| compound | space group | system | theory | remark | result |
|---|---|---|---|---|---|
| amorphous In-Ga-Zn oxide (In:Ga:Zn = 5:1:3) | - | O atom (bonded to 3 In and 1 Zn; to 3 In without the defect; 2.98 Å from the defect) at an O vacancy holding one H (charge -1; as H on metal; the missing O was bonded to 2 In and 2 Zn; nearest metals In at 1.6 Å, In at 2.0 Å, Zn at 2.1 Å, Zn at 3.2 Å and Zn at 3.5 Å) | r²SCAN | not checked against measurements; a learned potential made the glass; metals trap two of the electrons, and in HSE06 such forms are almost never as stable as charge +1; without the cell's charged background, about 0.2 eV higher per unit of positive charge; with the core hole its sign may differ | initial-state ΔBE(O 1s) vs. the O mean in the defect-free film 0.22 eV; change in the atom's initial-state O 1s binding energy on introducing the defect 0.45 eV |
| the reaction Co(CO)3(NO)(g) → Co(s) + 3 CO(g) + NO(g) | - | - | optB88-vdW//rev-vdW-DF2 | this method missed its lab check, putting depositions too far uphill | ΔE_elec of reaction 3.76 eV; ΔG_rxn (200 °C, each gas at 1 bar) 1.55 eV; ΔG_rxn (300 °C, each gas at 1 bar) 1.14 eV; ΔG_rxn (400 °C, each gas at 1 bar) 0.73 eV |
| clean NiSi(010) surface (indexed in Pnma with b as the shortest axis) | - | N atom (bonded to 2 C and Ta) of intact adsorbed Ta(NtBu)(NEt2)3, 0.44 nm⁻² coverage | r²SCAN ΔSCF on r²SCAN+rVV10 geometries | not checked against measurements; the thin slab distorts; the surface is metastable, as it has a lower form | core-level N 1s binding-energy shift (relative to N bonded to 2 C and Ta in gaseous Ta(NtBu)(NEt2)3, after adding the adsorbate-free surface's work function) 0.49 eV; initial-state part of the N 1s shift (relative to N bonded to 2 C and Ta in gaseous Ta(NtBu)(NEt2)3, after adding the adsorbate-free surface's work function) 1.99 eV; final-state (screening) part of the N 1s shift (relative to N bonded to 2 C and Ta in gaseous Ta(NtBu)(NEt2)3, after adding the adsorbate-free surface's work function) -1.50 eV |
| wurtzite CdSe (P6₃mc) in which Cl replaces 6.25% of the Se atoms, a dopant density of 1.1×10²¹ cm⁻³ | - | ordered doping with neutral centers, lattice parameters constrained to undoped r2SCAN+rVV10 values, excluding spin-orbit coupling | TASK on r²SCAN geometries | not checked against measurements | impurity scattering potential for electrons (rms matrix element times cell volume) at q = 0.45 Å⁻¹ and 0.98 eV from the conduction band edge 67 eV Å³ |
| amorphous Ga-Zn oxide (Ga:Zn = 1:1) | - | Ga atom (bonded to 4 O; 3.32 Å from the defect) at an O vacancy (charge +2; the missing O was bonded to 2 Ga and 1 Zn; nearest metals Zn at 1.6 Å, Ga at 2.2 Å, Ga at 2.6 Å, Zn at 3.2 Å and Ga at 3.3 Å) | r²SCAN | such values missed their lab check; a learned potential made the glass; includes a lasting rearrangement of the glass | ⁷¹Ga C_Q -15.0 MHz; quadrupolar asymmetry parameter η_Q 0.86 |
| C | Fd-3m | W on C's site, charge -1, spin 1/2, about D2d symmetry, nucleus: C with 4 C at 1.54 to 1.56 Å, 2.96 Å from the atom with the most spin, mean of 4 alike | HSE06 | - | smallest-magnitude principal component of the carbon-13 HFC tensor 1.85 MHz; middle principal component of the carbon-13 HFC tensor (ordered by magnitude) 2.00 MHz; ¹³C hyperfine tensor eigenvalue with the largest absolute value 4.10 MHz; core spin-polarisation contribution to the ¹³C Fermi contact term 0.22 MHz |
| subsurface H interstitial in W(110) | - | H coverage 10.5 atoms/nm² (6 per cell), most weakly bound atom at its most stable site 2.15–4.3 Å below the surface, the rest staying adsorbed | BEEF-vdW on rescaled rev-vdW-DF2 geometries | the same calculation in rev-vdW-DF2 missed its lab check on pure metals | ΔE relative to on-surface H 1.63 eV |
| amorphous oxide of Ga and Zn in the atomic ratio 1:5 | - | O atom (bonded to 4 Zn; 3.61 Å from the defect) at interstitial H (charge -1; as a hydroxyl; nearest metals Zn at 2.4 Å, Zn at 2.6 Å, Zn at 2.7 Å, Zn at 2.7 Å and Zn at 2.7 Å) | r²SCAN | such values missed their lab check; a learned potential made the glass; metals trap two of the electrons, and in HSE06 such forms are almost never as stable as charge +1; includes a lasting rearrangement of the glass | C_Q(¹⁷O) 1.95 MHz; quadrupolar asymmetry parameter η_Q 0.80 |
| clean Cu(110) single-crystal surface | - | ordered monolayer of the phosphonic acid C4H11O3P (R-PO(OH)2 → RPO3H* + ½ H2, R = butyl) | optB88-vdW on rev-vdW-DF2 geometries | not checked against measurements; a thicker slab binds a little more weakly; a small difference, which magnifies errors | differential reaction energy per molecule from 3.19 to 3.72 molecules/nm² (negative = favorable) -3.1 eV; differential reaction energy per molecule from 3.72 to 4.46 molecules/nm² (negative = favorable) -2.7 eV |
| bond-cleaving attack of HF, accompanied by HCl, on the Si–N bond of the Si3N4 cluster model Si(NHSiH3)F2-NHSiH3 in water | - | associative alternative to the most favorable pathway found, 1 M etchant as a preformed complex, 3 added explicit waters | r²SCAN-D4/SMD//B3LYP-D4 | this method missed its lab check; ωB97M-V's Si-N barriers are far below those from measured etch rates | activation free energy at 25 °C (largest rise from the reactants or any earlier minimum) 55.9 kJ mol⁻¹ |
| Si (elemental silicon) | - | complex of substitutional sulfur and a nickel interstitial defect, charge +1, spin 1/2, about C1 symmetry, nucleus: Si with 4 Si at 2.34 to 2.35 Å, 5.23 Å from the atom with the most spin | DD-PBE0 on HSE06 geometries | the isotropic part lacks core polarization | ²⁹Si Fermi contact term -15.7 MHz; axial spin-dipolar term b of the ²⁹Si A-tensor (A∥ = a_iso + 2b) -1.23 MHz |
| amorphous In-Ga oxide (In:Ga = 1:2) | - | O atom (bonded to 3 In; 3.80 Å from the defect) at interstitial H (charge +1; as a hydroxyl; nearest metals Ga at 2.4 Å, In at 2.6 Å, In at 2.7 Å, In at 2.9 Å and Ga at 3.1 Å) | r²SCAN | such values missed their lab check; a learned potential made the glass | C_Q(¹⁷O) 5.28 MHz; quadrupolar asymmetry parameter η_Q 0.29 |
| HfSiO4 | I41/amd | B on Si's site next to Ti on Hf's site, charge 0, spin 1/2, about Cs symmetry, nucleus: Ti with 8 O at 1.98 to 2.28 Å, part of the defect, 2.03 Å from the atom with the most spin | HSE06 | a lower, rearranged state exists | atomic spin population (Voronoi partitioning) -0.033 electrons; spin-up minus spin-down s occupation in the atom's PAW sphere -0.002 electrons; integrated p spin density inside the atomic PAW sphere -0.003 electrons; atomic d spin population ρ_d (PAW sphere) -0.034 electrons |
| m-hafnium(IV) oxide | - | complex of lutetium on the hafnium site and titanium on the hafnium site, charge +2, spin 3/2, about C1 symmetry, nucleus: O with 1 Ti at 1.83 Å, 1 Lu at 2.27 Å and 1 Hf at 2.32 Å, 2.55 Å from the atom with the most spin | PBEsol on HSE06 geometries | - | ¹⁷O isotropic hyperfine coupling constant -7.05 MHz; anisotropic ¹⁷O hyperfine coupling constant b (A∥ = a + 2b) 7.37 MHz; atomic spin population (Voronoi partitioning) 0.281 electrons |
| oxidative attack of peracetic acid on the Si–Ge bond of SiF3–Ge(SiH3)3 (a cluster mimicking SiGe) in aqueous medium | - | 3 more waters included explicitly, 1 mol dm⁻³ etchant, oxidation proceeds stepwise | ωB97M-V/C-PCM//B3LYP-D4 | this method missed its lab check | ΔG_PC relative to isolated reactants (T = 25 °C) -415.4 kJ mol⁻¹ |
| buckled-dimer Si0.5Ge0.5(100)p(2×2) surface without adsorbates | - | F atom (bonded to Si of the surface; F-surface Si 1.62 Å) of reacted XeF2 (split into Xe (with no bond to the surface) and 2 × F (on Si)), 0.82 nm⁻² coverage | HSE06 ΔSCF on r²SCAN+rVV10 geometries | not checked against measurements; one random arrangement of the alloy; other products may be lower | ΔBE(F 1s) vs. F bonded to Xe in XeF2(g) -1.31 eV |
| GaAs (gallium monoarsenide) | - | complex of magnesium on the gallium site and a lithium interstitial defect, charge 0, C2v symmetry, local vibrational mode: the 2nd highest of 6 | r²SCAN | - | ω_harm 387 1/cm; ω_harm (64-site cell, 1 k-point) 374 1/cm; harmonic wavenumber ν̃ of the ⁶Li-labeled defect (⁶Li replacing ⁷Li) 414 1/cm; harmonic frequency with ²⁶Mg replacing ²⁴Mg at the defect's Mg site 387 1/cm |
| ordered AlSb0.75As0.25 | P-43m | zinc interstitial defect, ordered phase of the alloy | HSE06 | a further charge may be stable; a charge may not be stable; a lower state may be missing; this method missed its lab check | highest thermodynamically stable charge state 2 e |
| wurtzite AlN | P63mc | O on N's site next to interstitial H, net spin 0 μB at charge +2 and 1 μB at charge +1, in a metastable form at charge +2 | r²SCAN | one charge is never the lowest (negative U); the pair isn't bound at some charges; this method missed its lab check | E(+2/+1) - E_VBM 2.63 eV; E_CBM - E(+2/+1) 2.27 eV |
| S at a symmetric tilt GB (Σ11, GB plane (113), rotation axis [1-10]) in Mo (bcc) | - | interstitial segregant, 3.04 atoms/nm² of boundary | r²SCAN + Landauer transport | this method missed its lab check on pure metals' clean boundaries; the solute changed the boundary's structure; may not be converged | excess specific resistance relative to the clean boundary 0.321 fΩ m²; RA product 1.18 fΩ m²; average reflection probability R 59.0 %; ballistic Landauer conductance per unit area 0.5004 ×10¹⁵ S/m² |
| hydroxylated monoclinic ZrO2(001), with 7.5 bridging OH per nm² | - | etch step *Zr + *OH + HCl(g) + H2O(g) → *Zr-Cl + H2O(g) + H2O(g) (HCl turning OH into H2O, with H2O as the proton's relay), 1.07 nm² cell | HSE06-D3(BJ)//r²SCAN+rVV10 | not checked against measurements | reaction energy from separated reactants to separated products 0.08 eV; E(separated products) − E(separated reactants) at the best site found -0.11 eV; E(adsorbed products) − E(separated reactants) -1.74 eV |
| hydroxylated anatase TiO2(001), with 4.7 terminal OH per nm² | - | reaction O-H* + AlMe2(OiPr) → O-AlMe(OiPr)* + CH4 (first ligand exchange), 1.28 nm² cell | rev-vdW-DF2//r²SCAN+rVV10 | r2SCAN+rVV10 missed its lab check on barriers; a barrierless path may exist | barrier height referenced to the adsorbed state 0.73 eV; ΔE‡ measured from the infinitely separated reactants -1.13 eV; ΔE‡_rev (adsorbed products) 1.66 eV |
| β-ZrF4(100) slab with one ZrF4 unit added | - | reaction Zr* + 4 F* + H2(g) → ZrHF3(g) + HF(g) at the added Zr atom (originally bonded to 6 F), periodic surface cell, 1.54 nm² in area | RPBE//r²SCAN+rVV10 | r2SCAN+rVV10 missed its lab check on which materials etch | ΔE_rxn per atom removed (overall reaction) 1.90 eV |
| uncoated rutile-phase SnO2(110) | - | ordered monolayer of the phosphonic acid C11H23O3P (R-PO(OH)2 → RPO3H* + H*, R = undec-10-enyl, H* on a surface anion) | r²SCAN+rVV10 on rev-vdW-DF2 geometries | this kind of calculation missed its lab check; sensitive to the slab's thickness; at one density or more, not every molecule is bonded to the surface; at one density or more, protons moved, so the layer isn't quite the equation's product; at one density or more, a proton has passed between the heads, so the equation gives their average form | coverage Γ of lowest E per molecule (tested at 2.33, 3.11 and 4.66) 2.33 molecules/nm² |